At the PBE level, trigonal Cr5Te8 (space group #164) (at 2 GPa) shows a change in cell volume of -5.564 %.
According to PBE, trigonal ordered Sc0.5Al0.5N (space group #156) (at 9 GPa) has a change in cell volume of -5.163 %.
At the PBE level, HgCdSe2 (space group P3m1) (at 2 GPa) shows a change in cell volume of -4.047 %.
At the rev-vdW-DF2 level, rhombohedral InScAsCl (space group #160) (at 2 GPa) shows a change in cell volume of -6.969 %.
At the r2SCAN level, rhombohedral PbZnTe2 (space group #166) (at 3 GPa) shows a change in cell volume of -5.192 %.
At the PBE level, L10 FePt (at 5 GPa) shows a change in cell volume of -2.300 %.
At the PBEsol level, tetragonal SrSc2PbO6 (space group #123) (at 6 GPa) shows a change in cell volume of -4.169 %.
According to PBE+D3(BJ), hexagonal MoPI (space group #187) (at 1.5 GPa) has a change in cell volume of -2.135 %.
At the PBEsol level, tetragonal LuTaO4 (space group #115) (at 4.5 GPa) shows a change in cell volume of -2.141 %.
According to PBE, tetragonal LiPbN (space group #131) (at 4.5 GPa) has a change in cell volume of -6.569 %.
According to PBE, PbSb2O6 (space group R-3m) (at 3 GPa) has a change in cell volume of -2.415 %.
At the PBE+D3(BJ) level, hexagonal FeB3N4 (space group #187) (at 1 GPa) shows a change in cell volume of -2.935 %.